[GGA-PBE] HfReOs (space group Cmcm): V/N = 17.1 Å³/atom
[r²SCAN] Cs3Sn2Br7 (space group I4/mmm): V/N = 41.9 Å³/atom
[HSE] BC2N (space group R3m): V/N = 5.8 Å³/atom
[r2SCAN+U] Li3Ni3MnO8 (space group C2/m): V/N = 9.0 Å³/atom
[r²SCAN] CaS2O7 (space group P21): V/N = 16.8 Å³/atom
[r2SCAN+rVV10] Pd2SBr2 (space group I41/amd): V/N = 28.6 Å³/atom
[r²SCAN] Co3Be3BP2 (space group P-62m): V/N = 9.1 Å³/atom
[r2SCAN+D4] NH4H2PS2 (space group Cmme): V/N = 12.3 Å³/atom